Simulation summary

With PET-OMAD-S (machine-learned potential), we obtain for a neutral native In interstitial in In₂La₆C in #225 (vs. pure elements, 36 atoms/cell) an E_form of 0.5 eV. Calculations on a (010) slab of Sn₃Pd₂Sr₃ in #12 (11.7 Å thick film) with HSE06 hybrid DFT yield an electron work function of 3.6 eV.